Calculated properties

When NbBTe (space group R-3m) is calculated with r2SCAN+D3(BJ), the heat of formation is -0.64 eV per atom.
When HfTiGe2 (space group P2/m) is calculated with PET-OMat-S (machine-learned potential), the heat of formation is -0.47 eV per atom.
We ran r2SCAN on antiperovskite Cu₃ZnN and found that its heat of formation is 0.28 eV per atom.
When Ca2H3Br (space group P-3m1) is calculated with HSE06, the heat of formation is -1.02 eV per atom.
We ran r2SCAN-L on ZrRhAl₅ (space group P4/mmm) and found that its heat of formation is -0.65 eV per atom.
We ran PBEsol on ordered GeS₀.₅Se₀.₅ (space group R3̄m) and found that its heat of formation is -0.26 eV per atom.
We ran MACE-MPA-0+D3(BJ) (machine-learned potential) on BiSbOS2 (space group P4/nmm) and found that its heat of formation is -0.82 eV per atom.
When AlAsO₄ (space group Cmmm) is calculated with LDA (remark: doubtful: it includes the strain energy of another functional's geometry), the heat of formation is -2.38 eV per atom. In experiments on AlAsO4 (P3121), the formation enthalpy is -1431.1 kJ/mol (298.15 K).
We ran rVV10 on In₆Te₃Se₂S (space group P1) and found that its heat of formation is -0.38 eV per atom.
We ran r2SCAN on LiZn₂InSe₄ (space group I4̄2m) and found that its heat of formation is -0.94 eV per atom.
When BaLaCu₄ (space group P6/mmm) is calculated with rev-vdW-DF2, the heat of formation is -0.16 eV per atom.
We ran BEEF-vdW on ordered In₀.₄Ga₀.₆As₀.₈Sb₀.₂ (space group R3m) and found that its heat of formation is -0.23 eV per atom.